{"formula": "PtSO4", "sg": "Ibam", "xc": "r2SCAN+rVV10", "mean Bader basin volume V_Bader of Pt [Å³]": 20.0, "mean Bader basin volume V_Bader of S [Å³]": 3.5, "mean Bader basin volume V_Bader of O [Å³]": 12.7}
{"formula": "ordered CuSiAs0.5P1.5", "sg": "C2, #5", "xc": "r2SCAN", "wavelength of the dip in reflectivity [nm]": 570, "reflectance at the local minimum of the reflection spectrum [%]": 13}